Simulation summary

According to r²SCAN+rVV10, cubic CsInI₃ (Pm-3m) has a volumetric mass density of 4.74 g/cm³, an energy relative to competing phases of 21 meV atom⁻¹, a cohesive energy (E_coh) of 2.64 eV/atom and a density of states at the Fermi energy of 0.22 per eV per atom.

At the r²SCAN+rVV10 level, tetragonal UMnPO (P4/nmm) shows a volumetric mass density of 9.17 g/cm³, an energy relative to competing phases of -35 meV atom⁻¹, a cohesive energy (E_coh) of 5.93 eV/atom and a density of states at the Fermi energy of 0.25 per eV per atom.

At the r²SCAN+D4 level, monoclinic POCl₂F (P2₁/c) shows a volumetric mass density of 2.14 g/cm³ and an energy relative to competing phases of 10 meV atom⁻¹.

At the r²SCAN+U level, NiMn8Cl18 (P-3m1) shows a volumetric mass density of 3.10 g/cm³ and an energy relative to competing phases of 25 meV atom⁻¹.

At the r²SCAN+D4 level, triclinic Rh₂TeBr₄Cl (P-1) shows a volumetric mass density of 5.69 g/cm³.

According to r²SCAN, rhombohedral Li₆Ca₃Mg₂O₈ (R3m) has a volumetric mass density of 2.94 g/cm³ and a cohesive energy (E_coh) of 4.73 eV/atom.

At the r²SCAN+rVV10 level, rhombohedral Ge₂AsTe₂ (R-3m) shows a volumetric mass density of 6.00 g/cm³, an energy relative to competing phases of 40 meV atom⁻¹, a cohesive energy (E_coh) of 3.26 eV/atom and a density of states at the Fermi energy of 0.11 per eV per atom.

At the r²SCAN level, tetragonal HfNiAu (I4mm) shows a volumetric mass density of 14.88 g/cm³, a cohesive energy (E_coh) of 5.36 eV/atom and a density of states at the Fermi energy of 0.34 per eV per atom.

According to r²SCAN, tetragonal MnIr₃Pt₂Cu₂ (P4/mmm) has a volumetric mass density of 17.29 g/cm³, a cohesive energy (E_coh) of 5.66 eV/atom and a density of states at the Fermi energy of 0.605 per eV per atom.

According to r²SCAN+rVV10, tetragonal Cs₂BaI₄ (I-42d) has a volumetric mass density of 4.63 g/cm³ and a cohesive energy (E_coh) of 3.28 eV/atom. When Cs2BaI4 (phase not stated) is measured, the density is 4.5 g/cm³ (Eu-doped).

At the optB86b-vdW level, orthorhombic LuOCl (Pmmn) shows a volumetric mass density of 6.02 g/cm³ and an energy relative to competing phases of 66 meV atom⁻¹.

According to GGA-PBE, tetragonal W₃BeB (P4/nmm) has a volumetric mass density of 15.57 g/cm³, an energy relative to competing phases of 89 meV atom⁻¹, a cohesive energy (E_coh) of 7.19 eV/atom and a density of states at the Fermi energy of 0.40 per eV per atom.

According to r²SCAN, hexagonal KPtAs (P6₃/m) has a volumetric mass density of 6.72 g/cm³, an energy relative to competing phases of -54 meV atom⁻¹, a cohesive energy (E_coh) of 3.72 eV/atom and a density of states at the Fermi energy of 0.56 per eV per atom.

At the r²SCAN level, CeNi3B2 (P6/mmm) shows a volumetric mass density of 8.23 g/cm³, an energy relative to competing phases of 103 meV atom⁻¹, a cohesive energy (E_coh) of 5.43 eV/atom and a density of states at the Fermi energy of 0.75 per eV per atom.

At the r²SCAN level, α-ZrNI (Pmmn) shows a volumetric mass density of 5.09 g/cm³, an energy relative to competing phases of -140 meV atom⁻¹ and a cohesive energy (E_coh) of 5.56 eV/atom. Experiment gives it a density of 5.31 g/cm³ (FeOCl type, X-ray density, X-ray powder diffraction).

At the r²SCAN+rVV10 level, Na3AuPb4 (Pmmn) shows a volumetric mass density of 7.69 g/cm³, an energy relative to competing phases of 22 meV atom⁻¹, a cohesive energy (E_coh) of 2.66 eV/atom and a density of states at the Fermi energy of 0.21 per eV per atom.